First-principles data

amorphous InGaZnO4 of low density (4.75 g/cm³), Ga atom (bonded to 4 O at 1.83 to 1.88 Å) (the lower in coupling of 2 such), defect-free, quenched sample 3 by HSE06 on r2SCAN geometries (remark: such values missed their lab check; a learned potential made the glass) -> ⁷¹Ga quadrupolar coupling constant C_Q -9.9 MHz